Calculated properties

AgCrS4Zr [Imma] by r²SCAN -> electron effective mass 0.56 m₀
DyHo3Li4S8 [R-3m] by r²SCAN -> electron effective mass 0.49 m₀
Cl3Cu3P8S6 [Pnma] by r²SCAN -> electron effective mass 4.60 m₀
BiMgNa [P4/nmm] by r2SCAN+rVV10 -> electron effective mass 0.08 m₀